Q: What does HSE06@PBE give for a neutral O vacancy (next to 1 Al) in hexagonal AlGaIn2O6 in No. 187 (supercell size: 30 atoms)?
A: The theoretical widest gap near the Fermi level is 1.828 eV and the theoretical gap between filled and empty levels is 1.185 eV.

Q: What does hybrid DFT (HSE06) give for rhombohedral AlGaO6Sc2 in No. 146?
A: The theoretical widest gap near the Fermi level is 6.198 eV and the theoretical gap between filled and empty levels is 6.198 eV.

Q: What does PBE0 give for In3GaSe3S in P3m1?
A: The theoretical widest gap near the Fermi level is 1.823 eV and the theoretical gap between filled and empty levels is 1.823 eV.

Q: What does HSE06@PBE give for a neutral Zn-on-Mg antisite defect (site 2 of 2) in monoclinic Mg4O5Zn in No. 12 (supercell size: 30 atoms)?
A: The theoretical widest gap near the Fermi level is 5.215 eV and the theoretical gap between filled and empty levels is 5.215 eV.